DFT results

Compound & Space group & System & Functional & Remark & Result \\
\hline
diamond (C) & - & complex of a substitutional beryllium atom and a substitutional beryllium atom, charge 0, spin 1, about C3v symmetry, nucleus: C with 4 C at 1.52 to 1.55 Å, 1.52 Å from the atom with the most spin, mean of 6 alike & PBEsol on HSE06 geometries & - & ¹³C isotropic hyperfine parameter a_iso -1.35 MHz; dipolar ¹³C hyperfine coupling constant T (A∥ = a_iso + 2T) 1.45 MHz; spin density integrated over the atom's Voronoi cell 0.020 electrons \\
BN & F-43m & C on N's site next to O on N's site, charge +1, spin 1/2, about C1 symmetry, nucleus: C with 4 B at 1.53 to 1.72 Å, part of the defect and with the most spin & DD-PBE0 on HSE06 geometries & - & ¹³C isotropic hyperfine parameter a_iso 10.2 MHz; dipolar ¹³C hyperfine coupling constant T (A∥ = a_iso + 2T) 41.4 MHz; spin density integrated over the atom's Voronoi cell 0.351 electrons \\
4H-SiC & P63mc & B on C's site next to Sc on Si's site, 4H polytype, charge -1, spin 1/2, on the hexagonal site of C and the quasi-cubic site of Si, about Cs symmetry, nucleus: C with 4 Si at 1.86 to 1.90 Å, 2.82 Å from the atom with the most spin, mean of 2 alike & r²SCAN on HSE06 geometries & in a test radical the isotropic part was over 25% off the all-electron value & ¹³C isotropic hyperfine parameter a_iso 27.7 MHz; dipolar ¹³C hyperfine coupling constant T (A∥ = a_iso + 2T) 4.45 MHz \\
sapphire (Al2O3) & - & complex of a zinc-for-aluminum substitution and a carbon-for-aluminum substitution, charge +3, spin 3/2, about C3 symmetry, nucleus: C with 3 O at 1.29 Å, part of the defect, 2.86 Å from the atom with the most spin & DD-PBE0 on HSE06 geometries & a state with opposed spins is lower; the ground state is unsure & ¹³C isotropic hyperfine parameter a_iso 0.13 MHz; dipolar ¹³C hyperfine coupling constant T (A∥ = a_iso + 2T) 0.30 MHz; spin density integrated over the atom's Voronoi cell 0.002 electrons \\